Simulation summary

AgAuS [Fddd] by DFT-HSE06 -> theoretical direct band gap 1.67 eV
CeFe2P2 [I4/mmm, #139] by DFT-r2SCAN -> modulus of rigidity (G) 87.5 GPa, Young modulus 198 GPa
AlCV2 MAX phase by DFT-PBE -> theoretical density 4.87 g/cm3, energy relative to the most stable decomposition products -54 meV atom⁻¹, E_coh 6.04 eV/atom, density of states at the Fermi level 0.61 per eV per atom [observed: density 4.81 g/cm³ (polycrystal)]
I4Na4SSr [I4/mmm, #139] by DFT-r2SCAN -> cell volume per atom 32.0 A^3/atom
Co8NaS8 [Fm-3m, #225] by DFT-r2SCAN -> heat of formation -0.47 eV/atom
AuKSb [Pmmn, #59] by DFT-r2SCAN -> cell volume per atom 32.3 A^3/atom
AsPtY2 [Cmcm, #63] by DFT-r2SCAN -> cell volume per atom 23.6 A^3/atom
Hg2Rb [Imma, #74] by DFT-r2SCAN -> cell volume per atom 34.7 A^3/atom